DFT results

Calculations on an isolated Lu⁰–Hg⁰ atom pair (lowest electronic state found, the interaction energy over the bare nuclei's repulsion) with scalar-relativistic r²SCAN (remark: not checked against measurements) yield a screening function χ at an internuclear separation of 0.45 Å of 0.0414, a screening function χ at an internuclear separation of 0.5 Å of 0.0324, a screening function χ at an internuclear separation of 0.6 Å of 0.0197, a screening function χ at an internuclear separation of 0.7 Å of 0.0126, a screening function χ at an internuclear separation of 0.8 Å of 0.00827 and a screening function χ at an internuclear separation of 0.9 Å of 0.00552.